Q: What does r²SCAN shifted to the HSE06 gap give for orthorhombic Ca4CrN4 (space group Pnma)?
A: The refractive index at 589 nm (along a) is 2.52, the refractive index at 589 nm (along b) is 2.64 and the refractive index at 589 nm (along c) is 2.54.